[GW (G0W0@PBE)] InScGaAlO6 (R3, rhombohedral), (1,1) superlattice: computed band gap = 5.20 eV
[r2SCAN] ordered Ta1.5Nb1.5Sb (R32, rhombohedral), (1,1) superlattice: density of states within about 0.4 eV of the Fermi level = 0.474 states/eV per atom